DFT results

At the SevenNet-l3i5 (machine-learned potential) level, SrAuIn (Pnma, no. 62) shows a formation enthalpy of -0.67 eV atom⁻¹.
At the BEEF-vdW level, MgCdSe2 (P4/mmm) shows a formation enthalpy of -0.84 eV atom⁻¹.
At the PET-OMAD-S (machine-learned potential) level, InPbSb (R3m, no. 160) shows a formation enthalpy of 0.03 eV atom⁻¹.
At the r2SCAN-L level, GeSn3S6Te2 (P3m1, no. 156) (remark: doubtful: it includes the strain energy of another functional's geometry) shows a formation enthalpy of -0.29 eV atom⁻¹.
According to PBEsol, PtTe5 (Cmmm, no. 65) has a formation enthalpy of -0.15 eV atom⁻¹.
At the MS1 level, PdCu6Ge (P-6m2, no. 187) shows a formation enthalpy of -0.08 eV atom⁻¹.
At the PBEsol level, Sc2RhCu (Fm-3m) shows a formation enthalpy of -0.62 eV atom⁻¹.
According to PET-OMat-S (machine-learned potential), K2Sc2Bi2S (I4/mmm) (remark: doubtful: it includes the strain energy of another functional's geometry) has a formation enthalpy of -0.95 eV atom⁻¹.
According to LDA, C18H12N2Se2 (P-1, no. 2) (remark: doubtful: it includes the strain energy of another functional's geometry) has a formation enthalpy of 0.00 eV atom⁻¹.
According to TM, Sc2S2Te (Immm, no. 71) has a formation enthalpy of -1.76 eV atom⁻¹.
At the SevenNet-l3i5 (machine-learned potential) level, HfTi2Mo2N5 (R3m, no. 160) shows a formation enthalpy of -1.12 eV atom⁻¹.
At the LDA level, W3Ir (Pm-3n, no. 223) shows a formation enthalpy of -0.04 eV atom⁻¹.
According to PET-OMat-S (machine-learned potential), Ni3Tl2Se2 (R-3m) has a formation enthalpy of -0.20 eV atom⁻¹.
At the rSCAN level, RhIn2 (Fm-3m, no. 225) shows a formation enthalpy of -0.40 eV atom⁻¹.
According to r2SCAN+D3(BJ), C16H22S8 (P-1, no. 2) has a formation enthalpy of -0.05 eV atom⁻¹.
According to TPSS, KAgO2 (Cmcm, no. 63) (remark: doubtful: it includes the strain energy of another functional's geometry) has a formation enthalpy of -0.68 eV atom⁻¹.
At the r2SCAN level, PbHg2SeTe2 (Cm, no. 8) shows a formation enthalpy of -0.22 eV atom⁻¹.
According to rVV10, C8H10BrNO (P-1, no. 2) has a formation enthalpy of -0.30 eV atom⁻¹.
According to PBEsol, Pb2SSe (R-3m, no. 166) has a formation enthalpy of -0.54 eV atom⁻¹.
At the LDA level, Cu3Ag (Pmm2, no. 25) (remark: doubtful: it includes the strain energy of another functional's geometry) shows a formation enthalpy of 0.12 eV atom⁻¹.
At the rVV10 level, TaNb5C3S6 (Cm) shows a formation enthalpy of -0.98 eV atom⁻¹.
According to r2SCAN+rVV10, Cd2SnCuO4 (Imm2) has a formation enthalpy of -0.97 eV atom⁻¹.
At the r2SCAN level, MgCd2Hg2S5 (C2/m, no. 12) shows a formation enthalpy of -0.61 eV atom⁻¹.
At the HSE06 level, Ba2TlO3F (P4/nmm, no. 129) shows a formation enthalpy of -2.26 eV atom⁻¹.